Computed values

AgBr, two-dimensional (2D) nanosheet by PBEsol+SOC → electron affinity 4.6 eV
ZnCl₂, two-dimensional (2D) nanosheet, on the lattice of NiCl2 by HSEsol → electron affinity 2.4 eV
MoSeTe, two-dimensional (2D) nanosheet by GGA-PBEsol (remark: doubtful) → electron affinity 4.1 eV
BaSn3O4, sheet by SCAN (remark: doubtful) → electron affinity 0.9 eV
SnTiS₄, two-dimensional (2D) nanosheet, +1.2% biaxial strain in its plane by PW91 → electron affinity 6.5 eV
ZrS₂, two-dimensional (2D) nanosheet, +0.75% uniaxial strain along a shortest lattice vector by LDA → electron affinity 5.6 eV
SnGeSe2, sheet, +1.5% biaxial strain in its plane by LDA → electron affinity 4.1 eV
Pb2SSe, sheet by HSEsol (remark: doubtful) → electron affinity 3.0 eV